Calculated properties

crystal  space group  theory  result
Rb₃BiCl₆  P2₁/c  r²SCAN+rVV10  field gradient Vzz (Bi) -3.07 ×10²¹ V/m²; field gradient's asymmetry (Bi) 0.86; quadrupole coupling size (Bi) 31.3 MHz; highest NQR line (Bi) 4.89 MHz
LiSnCl₃ (lithium trichlorostannate)  R3c  r²SCAN+rVV10  field gradient Vzz (Cl) 8.52 ×10²¹ V/m²; field gradient's asymmetry (Cl) 0.32; quadrupole coupling size (Cl) 16.8 MHz; highest NQR line (Cl) 8.56 MHz
AcAl₂  P6/mmm  r2SCAN  field gradient Vzz (Ac) 5.35 ×10²¹ V/m²; field gradient's asymmetry (Ac) 0.00; field gradient Vzz (Al) 0.64 ×10²¹ V/m²; field gradient's asymmetry (Al) 0.00; quadrupole coupling size (Al) 2.28 MHz; highest NQR line (Al) 0.684 MHz
Ti₃Zn₂In₂  Cmmm  r2SCAN  field gradient Vzz (Zn) 3.48 ×10²¹ V/m²; field gradient's asymmetry (Zn) 0.71; quadrupole coupling size (Zn) 10.3 MHz; highest NQR line (Zn) 2.85 MHz; field gradient Vzz (In) -11.6 ×10²¹ V/m²; field gradient's asymmetry (In) 0.39
MoNi6Ga  P4/mmm  r2SCAN  field gradient Vzz (Mo) 4.10 ×10²¹ V/m²; field gradient's asymmetry (Mo) 0.00; quadrupole coupling size (Mo) 2.18 MHz; highest NQR line (Mo) 0.654 MHz; field gradient Vzz (Ga) 0.48 ×10²¹ V/m²; field gradient's asymmetry (Ga) 0.00
LaAu₃Ga₃  Pmmn  r2SCAN  field gradient Vzz (La) -5.45 ×10²¹ V/m²; field gradient's asymmetry (La) 0.18; quadrupole coupling size (La) 27.2 MHz; highest NQR line (La) 5.80 MHz
V₃Cr₃Mn₂  Pmmm  r2SCAN  field gradient Vzz (Mn) 1.65 ×10²¹ V/m²; field gradient's asymmetry (Mn) 0.47; quadrupole coupling size (Mn) 13.2 MHz; highest NQR line (Mn) 3.81 MHz
Ag2Zn3Ga8  Cmmm  r2SCAN  field gradient Vzz (Ag) 2.82 ×10²¹ V/m²; field gradient's asymmetry (Ag) 0.83
Sc2TaWC4  P2/m  r2SCAN  field gradient Vzz (Ta) -13.1 ×10²¹ V/m²; field gradient's asymmetry (Ta) 0.70; quadrupole coupling size (Ta) 1004 MHz; highest NQR line (Ta) 204 MHz; field gradient Vzz (W) -12.6 ×10²¹ V/m²; field gradient's asymmetry (W) 0.89
RbCuSb₂Se₄·H₂O  Pnma  r2SCAN  field gradient Vzz (Rb) -3.96 ×10²¹ V/m²; field gradient's asymmetry (Rb) 0.59; quadrupole coupling size (Rb) 12.8 MHz; highest NQR line (Rb) 6.76 MHz; field gradient Vzz (Cu) 2.46 ×10²¹ V/m²; field gradient's asymmetry (Cu) 0.34
MgCrSi₂O₆  Pbca  r²SCAN+U  field gradient Vzz (Mg) -0.66 ×10²¹ V/m²; field gradient's asymmetry (Mg) 0.69; quadrupole coupling size (Mg) 3.17 MHz; highest NQR line (Mg) 0.882 MHz; field gradient Vzz (Cr) -4.64 ×10²¹ V/m²; field gradient's asymmetry (Cr) 0.54
ScZr6Fe2  C2/m  r2SCAN  field gradient Vzz (Sc) 2.15 ×10²¹ V/m²; field gradient's asymmetry (Sc) 0.37; quadrupole coupling size (Sc) 11.4 MHz; highest NQR line (Sc) 2.42 MHz; field gradient Vzz (Fe) 1.20 ×10²¹ V/m²; field gradient's asymmetry (Fe) 0.87